DFT results

DFT (r2SCAN) run on SrAg3As2 (C2/m) finished: reflectance (450 nm) = 44 %, reflectance (550 nm) = 41 %, reflectance (633 nm) = 40 %, reflectance (650 nm) = 40 %
DFT (r2SCAN) run on Y2Ag2GeSi (P-6m2) finished: reflectance (450 nm) = 41 %, reflectance (550 nm) = 53 %, reflectance (633 nm) = 60 %, reflectance (650 nm) = 58 %
DFT (r2SCAN) run on Ti3AsN (Cmcm) finished: reflectance (450 nm) = 48 %, reflectance (550 nm) = 54 %, reflectance (633 nm) = 56 %, reflectance (650 nm) = 56 %
DFT (r2SCAN) run on MgAu3Al2 (P4/mmm) finished: reflectance (450 nm) = 81 %, reflectance (550 nm) = 82 %, reflectance (633 nm) = 81 %, reflectance (650 nm) = 81 %
DFT (r2SCAN) run on Ag4Al5 (C2/m) finished: reflectance (450 nm) = 70 %, reflectance (550 nm) = 78 %, reflectance (633 nm) = 81 %, reflectance (650 nm) = 82 %
DFT (r2SCAN) run on ScMg3Ag4 (P4/mmm) finished: reflectance (450 nm) = 67 %, reflectance (550 nm) = 63 %, reflectance (633 nm) = 65 %, reflectance (650 nm) = 65 %
DFT (r2SCAN) run on Sr3Cu2P4 (C2/m) finished: reflectance (450 nm) = 39 %, reflectance (550 nm) = 36 %, reflectance (633 nm) = 37 %, reflectance (650 nm) = 37 %
DFT (r2SCAN) run on Hf2Ir3Zn2 (C2/m) finished: reflectance (450 nm) = 43 %, reflectance (550 nm) = 50 %, reflectance (633 nm) = 49 %, reflectance (650 nm) = 49 %
DFT (r2SCAN) run on TiNb14Al (P4/mmm) finished: reflectance (450 nm) = 54 %, reflectance (550 nm) = 56 %, reflectance (633 nm) = 65 %, reflectance (650 nm) = 67 %
r2SCAN+rVV10 run on Sc4MgSb5 (Immm) finished: reflectance (450 nm) = 46 %, reflectance (550 nm) = 44 %, reflectance (633 nm) = 44 %, reflectance (650 nm) = 44 %
DFT (r2SCAN) run on Ca3Cu2Sn3 (C2/m) finished: reflectance (450 nm) = 50 %, reflectance (550 nm) = 51 %, reflectance (633 nm) = 61 %, reflectance (650 nm) = 62 %
DFT (r2SCAN) run on AgAl6 (R-3m) finished: reflectance (450 nm) = 87 %, reflectance (550 nm) = 87 %, reflectance (633 nm) = 86 %, reflectance (650 nm) = 86 %
DFT (r2SCAN) run on Mg14AgAl (P4/mmm) finished: reflectance (450 nm) = 90 %, reflectance (550 nm) = 90 %, reflectance (633 nm) = 90 %, reflectance (650 nm) = 90 %
r2SCAN+rVV10 run on Y3SbAs2 (P-3m1) finished: reflectance (450 nm) = 37 %, reflectance (550 nm) = 40 %, reflectance (633 nm) = 38 %, reflectance (650 nm) = 37 %
DFT (r2SCAN) run on LaIr2GaSn (P4/nmm) finished: reflectance (450 nm) = 51 %, reflectance (550 nm) = 51 %, reflectance (633 nm) = 52 %, reflectance (650 nm) = 52 %
DFT (r2SCAN) run on MnFe3Co4 (P4/mmm) finished: reflectance (450 nm) = 55 %, reflectance (550 nm) = 53 %, reflectance (633 nm) = 56 %, reflectance (650 nm) = 56 %
DFT (r2SCAN) run on Ni2Cu3Au4 (C2/m) finished: reflectance (450 nm) = 56 %, reflectance (550 nm) = 62 %, reflectance (633 nm) = 66 %, reflectance (650 nm) = 66 %
DFT (r2SCAN) run on Sr3Zn9Ga2 (Immm) finished: reflectance (450 nm) = 67 %, reflectance (550 nm) = 68 %, reflectance (633 nm) = 67 %, reflectance (650 nm) = 67 %
DFT (r2SCAN) run on HfCoZnAl (F-43m) finished: reflectance (450 nm) = 47 %, reflectance (550 nm) = 50 %, reflectance (633 nm) = 49 %, reflectance (650 nm) = 49 %
DFT (r2SCAN) run on RhPtZn4Si2 (P-6m2) finished: reflectance (450 nm) = 52 %, reflectance (550 nm) = 46 %, reflectance (633 nm) = 44 %, reflectance (650 nm) = 44 %
r2SCAN+rVV10 run on Au3Bi2Sb2 (C2/m) finished: reflectance (450 nm) = 64 %, reflectance (550 nm) = 67 %, reflectance (633 nm) = 68 %, reflectance (650 nm) = 69 %
DFT (r2SCAN) run on Sr2LaGa4 (Immm) finished: reflectance (450 nm) = 45 %, reflectance (550 nm) = 49 %, reflectance (633 nm) = 46 %, reflectance (650 nm) = 46 %
DFT (r2SCAN) run on Y2FeGa (P4/mmm) finished: reflectance (450 nm) = 50 %, reflectance (550 nm) = 50 %, reflectance (633 nm) = 49 %, reflectance (650 nm) = 47 %
DFT (r2SCAN) run on Pt5AlSn (P4/mmm) finished: reflectance (450 nm) = 68 %, reflectance (550 nm) = 60 %, reflectance (633 nm) = 63 %, reflectance (650 nm) = 63 %
DFT (r2SCAN) run on AcRhPO (P4/nmm) finished: reflectance (450 nm) = 30 %, reflectance (550 nm) = 39 %, reflectance (633 nm) = 31 %, reflectance (650 nm) = 30 %
DFT (r2SCAN) run on Y5Rh6Zn (Immm) finished: reflectance (450 nm) = 35 %, reflectance (550 nm) = 46 %, reflectance (633 nm) = 54 %, reflectance (650 nm) = 55 %
DFT (r2SCAN) run on Li3Pd2Ga3 (R3m) finished: reflectance (450 nm) = 44 %, reflectance (550 nm) = 57 %, reflectance (633 nm) = 76 %, reflectance (650 nm) = 79 %
DFT (r2SCAN) run on Ti2AlC (R-3m) finished: reflectance (450 nm) = 50 %, reflectance (550 nm) = 51 %, reflectance (633 nm) = 51 %, reflectance (650 nm) = 51 %
DFT (r2SCAN) run on La6RuIr2Pt (R3) finished: reflectance (450 nm) = 49 %, reflectance (550 nm) = 47 %, reflectance (633 nm) = 47 %, reflectance (650 nm) = 47 %
DFT (r2SCAN) run on Sr2AgGa3Ge4 (P-4m2) finished: reflectance (450 nm) = 55 %, reflectance (550 nm) = 52 %, reflectance (633 nm) = 53 %, reflectance (650 nm) = 53 %
DFT (r2SCAN) run on RuIr2Te6 (C2/m) finished: reflectance (450 nm) = 51 %, reflectance (550 nm) = 52 %, reflectance (633 nm) = 49 %, reflectance (650 nm) = 49 %
DFT (r2SCAN) run on W5N6 (P6_3/mcm) finished: reflectance (450 nm) = 45 %, reflectance (550 nm) = 48 %, reflectance (633 nm) = 48 %, reflectance (650 nm) = 48 %